First-principles data

Ag$_4$TeSe$_5$ (I4/m)
functional: BEEF-vdW
DOS within ~0.2 eV of E$_F$: 0.569 states/eV per atom

VPd7 (I4/mmm), +2% biaxial strain in the (110) plane
functional: DFT (PBEsol)
strain energy per atom: 12.78 meV atom⁻¹
mean in-plane stress σ$_∥$ (positive = tensile): 6.951 GPa

beta-ZrSi (Cmcm), under uniaxial strain of -3% in the [001] direction
functional: HISS
calculated energy gap: 0.00 eV
lab value: unstrained ZrSi (B27, Pnma): band gap 0 eV (metallic, no gap)

Lu$_2$CN$_2$O$_2$ (P$\bar{3}$m1)
functional: r2SCAN meta-GGA
remark: without LO-TO splitting
highest-frequency Γ mode without LO–TO splitting: 2143 cm⁻¹

Sn$_2$CrTe$_6$ (C2/m)
functional: r2SCAN+rVV10
average volume per atom: 29.6 Å³ per atom

U$_3$O$_8$ (Cmmm), under biaxial strain of +2.25% in the (010) plane
functional: DFT (PBEsol)
maximum first-shell U–neighbour separation r$_{max}$: 2.322 Å
ε$_⊥$ (normal to the (010) plane): -1.182 %

MgCdHg$_2$Se$_4$ (I$\bar{4}$2m)
functional: vdW-DF-cx
calculated energy gap: 0.36 eV

Al$_2$Te$_3$ (I4$_1$md)
functional: HSE06 hybrid DFT
incompressibility: 20 GPa

Ag$_2$CdSiSe$_3$Te (Cm), under 0.5 GPa pressure
functional: r2SCAN meta-GGA
m$_e$*: 0.11 m_0

Zr4Ir7Ge6 (Im-3m), on the lattice of Zr4Co7Ge6
functional: TPSS
DOS within ~0.4 eV of E$_F$: 0.249 states/eV per atom

HfTiN$_2$ (Pmmn)
functional: AM05
DOS within ~0.2 eV of E$_F$: 0.355 states/eV per atom

Mg$_3$Ag$_2$P$_2$S (P4/mmm), under 16 GPa pressure
functional: WC
DOS within ~0.2 eV of E$_F$: 0.406 states/eV per atom

YHfN$_2$ (R$\bar{3}$m)
functional: PET-OMat-S (machine-learned potential)
incompressibility: 202 GPa

ZrNb$_3$O$_6$ (R$\bar{3}$)
functional: DFT (PBEsol)
formation enthalpy: -2.75 eV per atom

KBrF2 (R-3m)
functional: r2SCAN meta-GGA
hole effective mass (harmonic mean over directions): 2.244 m_0
elastic stiffness constant C$_{11}$: 27.14 GPa
elastic stiffness constant C$_{12}$: 14.57 GPa
elastic stiffness constant C$_{13}$: 17.70 GPa
elastic stiffness constant C$_{33}$: 31.21 GPa

Ce$_2$S$_2$Te (P$\bar{3}$m1), at the lattice parameters of Lu$_2$S$_2$Te
functional: PET-OMat-S (machine-learned potential)
incompressibility: 69 GPa

La$_3$Ni$_4$Ga$_2$ (C2/m), under biaxial strain of -0.8% in the (100) plane
functional: MACE-MPA-0 (machine-learned potential)
strain energy per atom: 0.729 meV atom⁻¹
mean in-plane stress σ$_∥$ (positive = tensile): -0.724 GPa

ZrPt$_8$ (I4/mmm)
functional: GFN1-xTB (tight binding)
average volume per atom: 18.0 Å³ per atom

Ti$_3$MoSi$_4$ (Pm), under biaxial strain of -3% in the (001) plane
functional: SevenNet-l3i5 (machine-learned potential)
strain energy per atom: 18.71 meV atom⁻¹
mean in-plane stress σ$_∥$ (positive = tensile): -6.857 GPa

Ir$_6$InAl (P4/mmm)
functional: MACE-MPA-0 (machine-learned potential)
G$_{VRH}$: 103.9 GPa
Hill Young's modulus E$_H$: 275.6 GPa
elastic stiffness constant C$_{11}$: 358.1 GPa
elastic stiffness constant C$_{12}$: 222.2 GPa
elastic stiffness constant C$_{13}$: 218.9 GPa
elastic stiffness constant C$_{33}$: 352.4 GPa

La$_2$Rh$_4$FeAs$_3$ (P$\bar{4}$m2)
functional: HSE06 hybrid DFT
calculated energy gap: 0.00 eV

NdNb2Al4 (I4/mmm)
functional: PET-OMat-S (machine-learned potential)
remark: without LO-TO splitting
highest-frequency Γ mode without LO–TO splitting: 334 cm⁻¹

Au$_2$MnSiSe$_4$ (I$\bar{4}$2m)
functional: optB86b-vdW
net magnetization: 0.62 Bohr magnetons per atom

Cs$_2$AlH$_5$ (P4/mmm)
functional: DFT (PBEsol)
G$_{VRH}$: 15.65 GPa
Hill Young's modulus E$_H$: 37.17 GPa
elastic stiffness constant C$_{11}$: 42.68 GPa
elastic stiffness constant C$_{12}$: -0.34 GPa
elastic stiffness constant C$_{13}$: 11.34 GPa

C$_2$H$_8$N$_4$O$_3$ (P2$_1$/c), under 1 GPa pressure
functional: PET-OMat-S+D3(BJ) (machine-learned potential)
lowest q = 0 optical phonon frequency ν$_{opt}$ (minus sign if imaginary): 56.99 cm⁻¹

TaHf$_6$ (I4/mmm)
functional: PET-MAD-S 1.6 (machine-learned potential)
incompressibility: 85 GPa

Mg$_8$SeTe$_7$ (Pmm2), under uniaxial strain of +3% in the [010] direction
functional: HSE06 hybrid DFT
maximum first-shell Se–neighbour separation r$_{max}$: 2.652 Å
strain averaged over the two transverse directions: -1.039 %

Ag$_3$Te$_6$BrCl$_2$ (P1), under 3 GPa pressure
functional: DFT (PBEsol)
remark: doubtful: the average over energy may be far from the value at the Fermi level itself, and can even change the other way
DOS within ~0.4 eV of E$_F$: 0.240 states/eV per atom

Ca$_2$MoO$_5$ (C2), under biaxial strain of -1.5% in the (001) plane
functional: r2SCAN meta-GGA
strain energy per atom: 2.915 meV atom⁻¹
mean in-plane stress σ$_∥$ (positive = tensile): -1.823 GPa

Nb$_2$PtLi$_3$ (Pmm2), at the lattice parameters of Nb$_2$PtPd$_3$
functional: OFR2
DOS within ~0.2 eV of E$_F$: 0.655 states/eV per atom

HfSiSe (P4/nmm)
functional: PET-OMAD-S (machine-learned potential)
formation enthalpy: -1.09 eV per atom

DyNi2Pb (Fm-3m)
functional: MACE-MPA-0 (machine-learned potential)
average volume per atom: 17.9 Å³ per atom